DFT results

* ZnGaON (space group Pca2$_1$), oxygen monovacancy (VO): r2SCAN with HSE06 band edges (remark: further charges may be stable) transition level above valence band (+2/0) 1.21 eV, transition level below conduction band (+2/0) 1.47 eV
* SbAs$_3$Se$_6$ (space group P2$_1$/m), selenium antisite on the arsenic site (SeAs), 2e site (0.36, 0.25, 0.95): r2SCAN+rVV10 with HSE06 band edges (remark: further charges may be stable) transition level above valence band (+1/-1) 0.74 eV, transition level below conduction band (+1/-1) 0.21 eV
* BiB$_2$O$_4$F (space group P3$_2$), boron monovacancy (VB), site at 0.02 0.4 0.45, multiplicity 3, Wyckoff letter a: r2SCAN with HSE06 band edges (remark: further charges may be stable) transition level above valence band (+3/+2) 0.03 eV, transition level below conduction band (+3/+2) 5.92 eV, transition level above valence band (+2/+1) 1.25 eV, transition level below conduction band (+2/+1) 4.71 eV, transition level above valence band (+1/-1) 1.96 eV, transition level below conduction band (+1/-1) 3.99 eV
* K$_2$LiGaF$_6$ (space group Fm$\bar{3}$m), magnesium incorporated on the gallium sublattice (MgGa): r2SCAN with HSE06 band edges (remark: further charges may be stable) transition level above valence band (0/-1) 2.96 eV, transition level below conduction band (0/-1) 6.07 eV